With r²SCAN, we obtain for an O atom (bonded to 2 In and 1 Ga at 1.87 to 2.12 Å) in amorphous InGaZnO4 of low density (4.75 g/cm³) (defect-free, quenched sample 5) (remark: such values missed their lab check; a learned potential made the glass) a ¹⁷O QCC (C_Q) of 5.18 MHz and an EFG asymmetry parameter η of 0.27.